Computed values

Within RPBE, 3-atom Ag cluster on the Ta(110) surface (lowest-lying isomer found, unreacted with the support) (remark: the same calculation in r2SCAN+rVV10 missed its lab check) is found to have a binding energy per atom against isolated adatoms (positive if bound) of -0.04 eV, an energy to detach one atom as an isolated adatom of -0.05 eV, an energy per atom relative to the bulk metal of -0.54 eV and a binding energy per atom against free atoms (positive if bound) of 2.56 eV.
the transition state for HfI4 + Si(OH)(OSiH3)3 → Hf(OH)I3 + SiI(OSiH3)3 in the gas phase (singlet path; second reactant: a molecular model of a lone silanol; surface modeled: silica) was studied in ωB97X-D3(BJ) (remark: another of the model's groups binds in the highest saddle, which may lie too low), where its magnitude of the imaginary frequency equals 87 cm-1, its Hf-O distance (additional bond between the two reactants) equals 2.25 Å, its Hf-O Mayer bond order (additional bond between the two reactants) equals 0.36 and its total Hirshfeld charge on the first reactant's atoms equals -0.07 e.
electron-impact ion-pair formation from gas-phase IrCl3(OH) giving IrCl2(OH)⁺ and Cl⁻ was studied in CCSD(T)//ωB97X-D3(BJ) (remark: not checked against measurements), where its thermochemical threshold energy at 0 K equals 7.89 eV.
Within ωB97X-D3(BJ), the gas-phase reaction SiCl(CH3)3 + Si(NH2)4 → Si(CH3)3(NH2) + SiCl(NH2)3 (second reactant: a molecular model of an amino group; surface modeled: silicon nitride) is found to have a reaction entropy at 298 K and 1 bar of 33.6 J/(mol K) and a zero-point contribution to the reaction enthalpy of -3.5 kJ/mol.
The N_C–H_i complex in 4H-SiC (space group P63mc) (4H polytype, charge 0, on the C site with 4 Si at 1.89 Å, atom: Si with 1 H at 1.66 Å, 3 C at 1.89 to 1.96 Å and 1 N at 1.93 Å, 1.7 Å from the defect) was studied in HSE06 ΔSCF on r²SCAN geometries (remark: such values missed their lab check; the frozen core may make Si's shifts 10 to 20% too large), where its core-level Si 2p binding-energy shift (relative to the same site in the perfect crystal) equals 0.46 eV and its core-level Si 2p binding-energy shift (relative to the mean over Si's sites in the perfect crystal) equals 0.48 eV.
Within ωB97M-V//r²SCAN+rVV10, the ligand transfer F* + SiCl4 → Cl* + SiFCl3, which hands Cl to a top Al atom (originally bonded to 6 F) on α-AlF3(01-12) at its sixfold site (1.92 nm² cell) (remark: r2SCAN+rVV10 missed its lab check on barriers; a higher saddle may lie on the way; the barrier may be largely the molecule's release from another site; the saddle may be that of another motion) is found to have an activation barrier (from the adsorbed state) of 0.82 eV, a transition-state energy (relative to the separated reactants) of 0.15 eV, a reverse barrier (from the adsorbed products) of 1.43 eV and an overall barrier (largest rise from any state to a later one, desorption included) of 1.07 eV.
Within DFT-LDA, Sc-doped wurtzite AlN with Sc on 33.3% of cation sites ((0001) thin film under +2% biaxial strain, one quasirandom Al32Sc16N48 supercell) (remark: the same calculation in r2SCAN+rVV10 missed its lab check) is found to have an optical permittivity perpendicular to c of 5.42 and an optical permittivity along c of 5.79.
dissociative electron ionisation of an isolated InCl3(OH2) molecule into InCl2(OH2)⁺, atomic chlorine and 2 outgoing electrons was studied in PBE0-D3(BJ)//ωB97X-D3(BJ) (remark: not checked against measurements), where its thermochemical threshold energy at 0 K equals 11.05 eV.
Within HSE06 on r²SCAN geometries, a Zn atom (bonded to 4 O; 3.46 Å from the defect) at an O vacancy (charge +2; the missing O was bonded to 2 In and 2 Zn; nearest metals Zn at 2.2 Å, In at 2.4 Å, In at 2.4 Å, Ga at 3.0 Å and Zn at 3.5 Å) in amorphous InGaZnO4 (remark: such values missed their lab check; a learned potential made the glass; includes a lasting rearrangement of the glass) is found to have a quadrupole coupling C_Q of ⁶⁷Zn of 33.6 MHz.
Within PBEsol + Boltzmann transport with a constant mean free path, B19 MoPt (DFT-r2SCAN optimised structure, b0 < a0 < c0) (remark: the same calculation in r2SCAN missed its lab check; so anisotropic that a polycrystal's value can lie far from the mean) is found to have an ordinary weak-field Hall coefficient at 295 K (negative if electron-like) (field along a) of 1.65 ×10⁻¹⁰ m³/C, an ordinary weak-field Hall coefficient at 295 K (negative if electron-like) (field along b) of 1.49 ×10⁻¹⁰ m³/C, an ordinary weak-field Hall coefficient at 295 K (negative if electron-like) (field along c) of 0.618 ×10⁻¹⁰ m³/C and an ordinary weak-field Hall coefficient at 295 K (negative if electron-like) (averaged over directions) of 1.25 ×10⁻¹⁰ m³/C.
Bis(cyclopentadienyl)dimethylhafnium adsorbed on a full inhibitor layer of butylphosphonic acid (bound by BuPO3H2 + OH* → PC4H10O3* + H2O; 3.4 per nm²) on amorphous SiO2 with 4.1 OH/nm² (1.45 nm² surface unit cell) was studied in transition-state theory on rev-vdW-DF2//r²SCAN+rVV10 (remark: not checked against measurements; one patch of a glass that a learned potential made; the slab has a lower form; with estimated vibrations), where its Arrhenius activation energy of molecular desorption (250 °C) equals 0.55 eV, its log10 of the rate constant of molecular desorption in s⁻¹ (150 °C) equals 11.2 and its log10 of the rate constant of molecular desorption in s⁻¹ (250 °C) equals 12.5.
a P4mm PbTiO3(001) ferroelectric capacitor with SrO-terminated SrIrO3(001) top and bottom electrodes in short circuit (17 cation planes thick, ending in TiO2, cubic perovskite SrIrO3 strained to fit the film, abrupt single-domain model, at the interface that the polarization points toward) was studied in r²SCAN+rVV10 (remark: not checked against measurements), where its areal density of contacts from the film's Ti to the electrode's Sr equals 26.6 per nm², its shortest length of contacts from the film's Ti to the electrode's Sr equals 3.40 Å, its mean length of contacts from the film's Ti to the electrode's Sr equals 3.40 Å, its areal density of contacts from the film's Pb to the electrode's Sr equals 6.6 per nm², its shortest length of contacts from the film's Pb to the electrode's Sr equals 3.96 Å and its mean length of contacts from the film's Pb to the electrode's Sr equals 3.96 Å.
a single gas-phase pair of neutral Mn and Ag atoms (minimum-energy electronic state among those found) was studied in scalar-relativistic r²SCAN, where its energy of the next electron configuration found above the lowest (1.4 Å apart) equals 0.70 eV, its energy of the next electron configuration found above the lowest (1.5 Å apart) equals 0.13 eV, its energy of the next electron configuration found above the lowest (1.6 Å apart) equals 0.74 eV, its energy of the next electron configuration found above the lowest (1.8 Å apart) equals 0.90 eV and its energy of the next electron configuration found above the lowest (2 Å apart) equals 0.96 eV.
Zn substituting for Mo in free-standing monolayer 2H-MoS2 was studied in HSE06 hybrid DFT (remark: such values missed their lab check), where its transition level above valence band (+1/0) equals 0.26 eV, its transition level below conduction band (+1/0) equals 1.97 eV, its transition level relative to the vacuum level (+1/0) equals -6.12 eV, its transition level above valence band (0/-1) equals 1.15 eV, its transition level below conduction band (0/-1) equals 1.07 eV and its transition level relative to the vacuum level (0/-1) equals -5.23 eV.
B-doped wurtzite AlN with B on 16.7% of cation sites ((0001) thin film under -2% biaxial strain, one quasirandom Al40B8N48 supercell) was studied in DFT (PBEsol) (remark: the same calculation in HSE06 missed its lab check), where its theoretical band gap (counting any defect levels) equals 4.48 eV.
Within optB88-vdW//r²SCAN+rVV10, (dimethylamino)trimethylsilane adsorbed on 2×1 reconstruction of the Si0.5Ge0.5 (100) surface terminated with one hydrogen per dimerized atom (1.22 nm² surface unit cell) (remark: not checked against measurements; one random arrangement of the alloy) is found to have a molecular adsorption energy (negative if bound) of -0.62 eV.
Within r²SCAN+rVV10//rev-vdW-DF2, H2O* dissociation to OH* and H* on the Mo/N termination of β-Mo2N(001) (remark: the same calculation in rev-vdW-DF2 missed its lab check) is found to have an activation barrier from the adsorbed reactant of 0.59 eV and an energy of the transition state relative to the gas-phase reactant of -0.34 eV.
Within r2SCAN meta-GGA, V_O–2H complex near the interface of a-Al2O3 on a-InGa3Zn2O8 (at a depth of 1.1 Å in amorphous InGa3Zn2O8 from interface 1) (remark: one site in one model; a lower structure may be missing; the passivant doesn't stay bonded at the defect; includes a wider rearrangement of the stack; not checked against measurements) is found to have a passivation reaction energy (negative if exothermic) exchanging atoms with H2 molecules (Fermi level at mid-gap of amorphous InGa3Zn2O8) of -1.75 eV.
Within optB88-vdW//rev-vdW-DF2, CH3N(CH2)CH2(a) → CH3N(CH)CH2(a) + H(a) on IrAl(110)-Al/Ir (remark: not checked against measurements) is found to have a reaction energy (each species adsorbed separately) of -0.14 eV.
Within r²SCAN-D4//ωB97X-D3(BJ), the gas-phase dissociative electron attachment e⁻ + HfBr(NMe2) → HfBr⁻ + NMe2 (remark: not checked against measurements; the spin-orbit correction may lower a closed shell slightly too much) is found to have a thermochemical threshold energy at 0 K of 3.31 eV.
The reaction Si-O + HCl → Si-Cl + H-O of one molecule with one Si-O bond in porous organosilicate glass (SiCOH) with two methyl groups to three Si (modelled as Si27C18O45H54) (at one 1.62 Å bond picked as typical, with the attacked Si bonded to 3 O and 1 C, and the leaving O to 2 Si at an angle of 150° to the bond) was studied in transition-state theory on r²SCAN+rVV10 (remark: not checked against measurements; the glass is a bond-switching model; may be several orders of magnitude too high; rough, as the saddle's unstable mode wasn't resolved; no tunnelling or back reaction), where its log10 of the rate constant in s⁻¹ (once the molecule is beside the bond, 25 °C) equals -15.4 and its log10 of the rate per bond in s⁻¹ (in equilibrium with the gas at 1 bar, 25 °C) equals -15.9.
polar orthorhombic HfO2 (space group Pca2_1) with 3.12% of the cations replaced by Lu and 3.12% by Nb (cell and ions relaxed to zero stress, single Hf30LuNbO64 SQS cell, single-domain state, 1 along the long axis, 3 along P measured from the fluorite phase) was studied in r²SCAN+rVV10 (remark: not checked against measurements), where its piezoelectric constant d33 equals -2.0 pm/V, its piezoelectric constant d31 equals -2.8 pm/V, its piezoelectric constant d32 equals -1.9 pm/V, its piezoelectric constant d15 equals -2.5 pm/V, its piezoelectric constant d24 equals 6.8 pm/V and its piezoelectric constant d33,f of a clamped film (along c) equals -3.48 pm/V.
The 9 O atoms (those within 4 Å of the defect) at an O vacancy (charge +2; the missing O was bonded to 2 In and 1 Zn; nearest metals In at 2.1 Å, Zn at 2.2 Å, In at 2.3 Å, Zn at 2.9 Å and In at 2.9 Å) in amorphous ternary oxide containing indium and zinc in a mole ratio of 1 to 1 was studied in r2SCAN meta-GGA (remark: not checked against measurements; a learned potential made the glass; without the cell's charged background, about 0.2 eV higher per unit of positive charge), where its mean initial-state O 1s binding-energy shift (relative to the same atoms without the defect) equals 0.34 eV.
Within r²SCAN+rVV10 with PBEsol's Born charges and ε∞, rutile TiO2 ((111) film strained 25% of the way to the lattice of SnO2, space group C2, the ideal rutile cell's axes a ≤ b, single domain at 0 K and fixed strain) (remark: this method missed its lab check; its symmetry isn't settled; undoped rutile TiO2 comes out much too soft) is found to have a lowest principal static permittivity of 225, a middle principal static permittivity of 228 and a highest principal static permittivity of 730.